Ca-terminated calcium zirconate (010) with a cobalt(0001) overlayer by r2SCAN+rVV10 (remark: this method failed a lab check: a work of adhesion's change between two substrates) -> W_sep 1.56 J m-2, work of adhesion (limited to the metal's work of cohesion) 1.56 J m-2, angle of contact 113 °
sodium oxide (111) with a scandium trialuminide (111) overlayer by r2SCAN+rVV10 (remark: this method failed its lab check) -> W_sep 0.68 J m-2, work of adhesion (limited to the metal's work of cohesion) 0.68 J m-2, angle of contact 123 °
P-62m palladium silicide (0001)/P-6m2 tantalum nitride (11-20) interface by r2SCAN+rVV10 -> W_sep 3.34 J m-2, shortest distance across the interface 1.76 Å, work function of the film minus that of the substrate 0.03 eV
I4/mmm KAgO(110)/P-3m1 Ge2As2Te5(0001) interface by r2SCAN+rVV10 -> W_sep 0.33 J m-2, shortest distance across the interface 3.43 Å, interface dipole -0.97 eV
Hf(0001) on YOF(0001) (rhombohedral oxyfluoride structure) by r2SCAN+rVV10 (remark: this method failed a lab check: a work of adhesion's change between two substrates) -> W_sep 0.80 J m-2, work of adhesion (limited to the metal's work of cohesion) 0.80 J m-2, angle of contact 129 °
Fd-3m zinc gallate (111)/Cm ScAl3N4(010) [wurtzite (11-20)] interface by r2SCAN+rVV10 -> W_sep 2.36 J m-2, shortest distance across the interface 1.82 Å, interface dipole 0.23 eV
P4/nmm AgLaOS(102)/Fm-3m magnesium stannide (111) interface by r2SCAN+rVV10 -> W_sep 1.11 J m-2, shortest distance across the interface 1.97 Å, interface dipole -0.46 eV
Hf-terminated strontium hafnate (101) with a gold(111) overlayer by r2SCAN+rVV10 (remark: this method failed a lab check: a work of adhesion's change between two substrates) -> W_sep 1.04 J m-2, work of adhesion (limited to the metal's work of cohesion) 1.04 J m-2, angle of contact 99 °
Pd(111) on W2C(111) (ζ-Fe2N structure) by r2SCAN+rVV10 -> W_sep 3.98 J m-2, work of adhesion (limited to the metal's work of cohesion) 3.78 J m-2, angle of contact 0 °, equilibrium interfacial distance d_0 1.66 Å
Pnma Cr3C(001) on P21/m V2O5(001) by r2SCAN+rVV10 (remark: this method failed a lab check: work of separation) -> W_sep 3.62 J m-2
strontium fluoride (111) with a beryllium(0001) overlayer by r2SCAN+rVV10 (remark: this method failed a lab check: a work of adhesion's change between two substrates) -> W_sep 0.48 J m-2, work of adhesion (limited to the metal's work of cohesion) 0.48 J m-2, angle of contact 140 °
R-3m HgIn(11-20)/P63/mmc Mo2GaC(10-10) interface by r2SCAN+rVV10 -> W_sep 1.64 J m-2, shortest distance across the interface 2.50 Å, work function of the film minus that of the substrate -0.25 eV